Simulation summary

Fe$_{2}$Al$_{3}$ (space group P$\bar{3}$m1, trigonal)
functional: PET-OMat-S (machine-learned potential)
remark: not the ground state
bulk modulus B: 85 GPa

PdGa$_{3}$ (space group Cmcm, orthorhombic)
functional: PET-OMat-S (machine-learned potential)
bulk modulus B: 52 GPa

yavapaiite-type SrGeP$_{2}$O$_{8}$ (space group C2/m, monoclinic)
functional: DFT (PBEsol)
bulk modulus B: 82 GPa

Y$_{2}$CuAl (space group P4/mmm, tetragonal)
functional: PET-OMAD-S (machine-learned potential)
bulk modulus B: 65 GPa

MgLa2TlN (space group P4/mmm)
functional: DFT (PBEsol)
bulk modulus B: 74 GPa

HfSiS$_{4}$ (space group I4$_{1}$/amd, tetragonal)
functional: MACE-MPA-0 (machine-learned potential)
bulk modulus B: 80 GPa

Ba$_{3}$Sc$_{2}$ZrSO$_{8}$ (space group C2/m, monoclinic)
functional: MACE-MPA-0 (machine-learned potential)
bulk modulus B: 115 GPa

BaPd$_{3}$Ga$_{2}$ (space group P6/mmm, hexagonal)
functional: MACE-MPA-0 (machine-learned potential)
bulk modulus B: 75 GPa

IrNiPb$_{4}$ (space group P4/mmm, tetragonal)
functional: HSE06 hybrid DFT
bulk modulus B: 81 GPa

Zr2AuZn (space group Pmmm)
functional: HSE06 hybrid DFT
bulk modulus B: 120 GPa

Ca$_{2}$HfNbSb$_{4}$ (space group P2/m, monoclinic)
functional: DFT (PBEsol)
bulk modulus B: 64 GPa

AgHgInS$_{3}$ (space group Cm, monoclinic)
functional: DFT (PBEsol)
bulk modulus B: 61 GPa

Mg$_{2}$Zn$_{3}$S$_{4}$Se (space group Imm2, orthorhombic)
functional: DFT (PBEsol)
bulk modulus B: 67 GPa

chalcopyrite CuAlSe$_{2}$
functional: PET-OMAD-S (machine-learned potential)
bulk modulus B: 70 GPa
measured: bulk modulus = 84 GPa (chalcopyrite)

HfBC (space group P63/mmc)
functional: DFT (PBEsol)
bulk modulus B: 272 GPa

TlCdAsCl$_{6}$ (space group P312, trigonal)
functional: DFT (PBEsol)
bulk modulus B: 19 GPa

In5PAs4 (space group I-4m2)
functional: DFT (PBEsol)
bulk modulus B: 58 GPa

SrZn2PbTeSe3 (space group Pm)
functional: PET-OMAD-S (machine-learned potential)
bulk modulus B: 42 GPa

K$_{2}$LiSb (space group R3m, rhombohedral)
functional: optB88-vdW
bulk modulus B: 14 GPa

Na6OTe2 (space group P-3m1)
functional: SevenNet-l3i5 (machine-learned potential)
bulk modulus B: 24 GPa

Mo2CuRh (space group Pmm2)
functional: PET-OMat-S (machine-learned potential)
bulk modulus B: 222 GPa

In$_{2}$GaAlAs$_{4}$ (space group P$\bar{4}$m2, tetragonal)
functional: DFT (PBEsol)
bulk modulus B: 63 GPa

Ta$_{3}$In$_{3}$Al$_{2}$ (space group P$\bar{6}$2m, hexagonal)
functional: DFT (PBEsol)
bulk modulus B: 129 GPa

Ca$_{2}$AuAl$_{7}$ (space group P4mm, tetragonal)
functional: PET-OMAD-S (machine-learned potential)
bulk modulus B: 64 GPa

ScAgS$_{2}$ (space group P3m1, trigonal)
functional: PET-OMat-S (machine-learned potential)
bulk modulus B: 68 GPa

Cu$_{3}$In$_{2}$GaTe$_{6}$ (space group Cm, monoclinic)
functional: PET-OMAD-S (machine-learned potential)
bulk modulus B: 48 GPa

LuHBr$_{2}$ (space group P6$_{3}$/mmc, hexagonal)
functional: rVV10
bulk modulus B: 33 GPa

Mg2GeSn (space group I4/mmm)
functional: HSE06 hybrid DFT
bulk modulus B: 54 GPa

CuSnAs$_{2}$ (space group I$\bar{4}$2d, tetragonal)
functional: SevenNet-0 (machine-learned potential)
bulk modulus B: 58 GPa

In$_{2}$AuBi$_{3}$ (space group Cm, monoclinic)
functional: r2SCAN meta-GGA
bulk modulus B: 51 GPa

Y2SiS (space group R-3m)
functional: DFT (PBEsol)
bulk modulus B: 79 GPa

CrAg$_{3}$S$_{4}$ (space group P$\bar{4}$3m, cubic)
functional: PET-OMat-S (machine-learned potential)
bulk modulus B: 22 GPa